Computed values

| Compound | Space group | System | Theory | (+1/−1) charge transition level above the VBM [eV] | (+1/−1) charge transition level below the CBM [eV] |
|---|---|---|---|---|---|
| orthorhombic AlHg2CuTe4 | No. 31 | H in an interstitial position | HSE06 | 0.60 | 0.41 |